Calculated properties

formula & system & theory & remark & result \\
\hline
amorphous In-Ga mixed oxide with a molar In-to-Ga ratio of 1:2 & Ga atom (bonded to 4 O; 3.86 Å from the defect) at interstitial H (charge -1; as a hydroxyl; nearest metals Ga at 2.5 Å, In at 2.7 Å, Ga at 2.8 Å, Ga at 3.0 Å and In at 3.1 Å) & r²SCAN & such values missed their lab check; a learned potential made the glass; metals trap two of the electrons, and in HSE06 such forms are almost never as stable as charge +1 & ⁷¹Ga QCC (C_Q) 23.6 MHz; quadrupole asymmetry parameter η 0.53 \\
amorphous Ga-Zn oxide (Ga:Zn = 2:1) & Ga atom (bonded to 4 O; 3.51 Å from the defect) at an O vacancy holding one H (charge +1; as H on metal; the missing O was bonded to 3 Ga; nearest metals Ga at 1.6 Å, Ga at 2.7 Å, Ga at 3.2 Å, Ga at 3.4 Å and Zn at 3.4 Å) & r²SCAN & such values missed their lab check; a learned potential made the glass & ⁷¹Ga QCC (C_Q) -23.6 MHz; quadrupole asymmetry parameter η 0.25 \\
amorphous Ga-Zn mixed oxide with a molar Ga-to-Zn ratio of 5:1 & Ga atom (bonded to 5 O; 3.42 Å from the defect) at an O vacancy (charge +2; the missing O was bonded to 3 Ga; nearest metals Ga at 1.5 Å, Ga at 2.0 Å, Ga at 2.8 Å, Ga at 3.0 Å and Ga at 3.4 Å) & LAK on r2SCAN geometries & such values missed their lab check; a learned potential made the glass & ⁷¹Ga QCC (C_Q) 8.8 MHz \\
amorphous Ga2O3 & Ga atom (bonded to 4 O; 3.16 Å from the defect) at an O vacancy holding one H (charge +1; as H on metal; the missing O was bonded to 3 Ga; nearest metals Ga at 1.9 Å, Ga at 1.9 Å, Ga at 2.2 Å, Ga at 3.2 Å and Ga at 3.4 Å) & HSE06 on r2SCAN geometries & such values missed their lab check; a learned potential made the glass & ⁷¹Ga QCC (C_Q) 27.0 MHz \\